Simulation summary

When Ge on Si's site next to Sn on Si's site in alpha-quartz SiO2 in P3221 (charge -1, spin 1/2, about C1 symmetry, nucleus: Sn with 4 O at 1.97 to 2.08 Å, part of the defect and with the most spin) is calculated with HSE06 hybrid DFT (remark: a lower, rearranged state exists), the net spin on the atom (in its Voronoi cell) is 0.411 electrons, the net s spin on the atom (in its PAW sphere) is 0.270 electrons, the net p spin on the atom (in its PAW sphere) is 0.074 electrons, the net d spin on the atom (in its PAW sphere) is 0.020 electrons and the net f spin on the atom (in its PAW sphere) is 0.013 electrons.
We ran HSE06 hybrid DFT on the carbon–carbon complex (C<sub>O</sub>–C<sub>O</sub>) in orthorhombic hafnium(IV) oxide in Pca2<sub>1</sub> (charge -1, spin 1/2, on the O site with 4 Hf at a mean 2.18 Å and the O site with 4 Hf at a mean 2.18 Å, about C1 symmetry, nucleus: C with 1 C at 1.48 Å and 4 Hf at 2.14 to 2.45 Å, part of the defect, 1.48 Å from the atom with the most spin) (remark: the electron may be partly the host's own) and found that its principal ¹³C hyperfine value (smallest in size) is -18.3 MHz, its principal ¹³C hyperfine value (middle in size) is -20.4 MHz, its principal ¹³C hyperfine value (largest in size) is 34.0 MHz and its core-polarization part of the isotropic ¹³C hyperfine coupling is -19.2 MHz.
We ran ωB97M-V//ωB97X-D3(BJ) on the gas-phase reaction MoH2Cp2 + SiH(NH2)3 → MoH3Cp + Si(NH2)3(cyclo[CHCHCHCHCH]) (second reactant: a molecular model of a hydride on nitride; surface modeled: silicon nitride) (remark: not checked against measurements) and found that its reaction enthalpy at 298 K is 297.1 kJ/mol, its Gibbs energy of reaction at 100 °C and 1 bar is 271.8 kJ/mol, its Gibbs energy of reaction at 200 °C and 1 bar is 265.0 kJ/mol, its Gibbs energy of reaction at 300 °C and 1 bar is 258.0 kJ/mol and its Gibbs energy of reaction at 400 °C and 1 bar is 251.0 kJ/mol.
When monoclinic cobalt monogermanide is calculated with DFT (PBEsol) (remark: not checked against measurements), the ballistic conductance per area (across the (001) plane) is 0.442 ×10¹⁵ S/m², the ballistic conductance per area (across the (100) plane) is 0.375 ×10¹⁵ S/m², the ballistic conductance per area (across the (010) plane) is 0.961 ×10¹⁵ S/m², the ballistic conductance per area (across the (110) plane) is 0.925 ×10¹⁵ S/m², the ballistic conductance per area (across the (101) plane) is 0.424 ×10¹⁵ S/m² and the ballistic conductance per area (across the (011) plane) is 0.845 ×10¹⁵ S/m².
When the nitrogen–yttrium complex (N<sub>i</sub>–Y<sub>Al</sub>) in aluminium nitride (Cs geometry, charge q = 0) is calculated with RPBE at r2SCAN's lattice, the bond length N-N (at the defect) is 1.362 Å.
When the aqueous cleavage of the Si-N bond of Si(OPO(OH)2)(OH)2-NHSiH3 (a cluster model of nitride in phosphoric acid) by H3PO4 with H3O⁺ (associative reaction path, 1 M etchant as a preformed complex, 3 added explicit waters) is calculated with LC-ωPBE-D3(BJ)/SMD//B3LYP-D4 (remark: this method missed its lab check), the Gibbs energy of the reactant complex relative to the separated reactants (25 °C) is -5.4 kJ/mol, the Gibbs energy of the first transition state relative to the separated reactants (Si-O forms and H transfer, 25 °C) is 9.6 kJ/mol, the Gibbs energy of the intermediate relative to the separated reactants (adduct, 25 °C) is -23.1 kJ/mol, the Gibbs energy of the second transition state relative to the separated reactants (Si-N breaks, 25 °C) is 8.1 kJ/mol and the Gibbs energy of the product complex relative to the separated reactants (25 °C) is -76.1 kJ/mol.
When the reaction O-H* + O-Sn(OH)3* → (O)2Sn(OH)2* + H2O (condensation; following O-H* + SnCl4 → O-SnCl3* + HCl and then O-SnCl3* + H2O → O-SnCl2(OH)* + HCl and then O-SnCl2(OH)* + H2O → O-SnCl(OH)2* + HCl and then O-SnCl(OH)2* + H2O → O-Sn(OH)3* + HCl; the grafted Sn is bonded to one O and two OH of the surface) on hydroxylated α-Al<sub>2</sub>O<sub>3</sub>(0001) with 15.3 bridging OH per nm² (1.37 nm² surface cell) is calculated with HSE06-D3(BJ)//r2SCAN+rVV10, the computed gap of the thin slab with its surface states (before the step) is 5.62 eV, the highest occupied level of the slab (before the step, relative to vacuum) is -6.71 eV, the lowest unoccupied level of the slab (before the step, relative to vacuum) is -1.09 eV, the computed gap of the thin slab with its surface states (at the transition state) is 5.57 eV, the computed gap of the thin slab with its surface states (after the step, with any gaseous product gone) is 5.32 eV and the highest occupied level of the slab (after the step, with any gaseous product gone, relative to vacuum) is -6.84 eV.
We ran HSE06 hybrid DFT on Ag on Zn's site next to N on O's site in wurtzite ZnO in P63mc (charge 0, spin 1, about C1 symmetry, nucleus: Zn with 3 O at 1.95 to 1.98 Å and 1 N at 1.98 Å, 1.98 Å from the atom with the most spin) (remark: the ground state is unsure) and found that its net spin on the atom (in its Voronoi cell) is 0.029 electrons, its net s spin on the atom (in its PAW sphere) is -0.005 electrons, its net p spin on the atom (in its PAW sphere) is 0.003 electrons and its net d spin on the atom (in its PAW sphere) is 0.031 electrons.
We ran r2SCAN on r2SCAN+rVV10 geometries on a Cl atom (bonded to W, and to 3 Mo of the surface; one of 2 alike) of intact adsorbed WCl5 on clean Mo(110) (surface concentration Γ = 0.89 nm⁻²) (remark: at best metastable, as a reacted form is lower) and found that its Bader charge of Cl (ground state) is -0.62 e, its Bader charge of Cl (with the core hole, counting its charge) is -0.10 e and its adsorbate's gain of Bader electrons with the core hole (which overstates the charge transfer) is 0.64.
When F on O's site in amorphous Ga-Zn oxide (Ga:Zn = 1:2) (at an O site originally bonded to Zn at 1.90 Å, Zn at 1.92 Å, Zn at 1.95 Å, Zn at 2.04 Å) is calculated with r2SCAN meta-GGA (remark: a learned potential made the glass; not checked against measurements; one site in one model), the Fermi level, counted upwards from the conduction band minimum, at which the ion takes two electrons and parts into a neutral O vacancy and a distant ion (charge +1) is 0.37 eV.
When the gas-phase dissociation Cr(CO)4(PMe3) → Cr(CO)4 + PMe3 is calculated with B2GP-PLYP-D3(BJ)//ωB97X-D3(BJ) (remark: not checked against measurements), the bond dissociation energy at 0 K is 2.31 eV.
When an extra F atom in amorphous Ru70Ta30 (mean over cells, without zero-point energy) is calculated with PBEsol on rescaled r2SCAN geometries (remark: not checked against measurements; the glass itself settled at a site, which makes this unsure; a most stable site has a host atom moved to another place, and a lower one may have been missed; an unconverged hop may be higher; for H in metallic glasses such barriers are mostly above the measured ones; a learned potential made the glass), the activation energy of diffusion is 1.99 eV.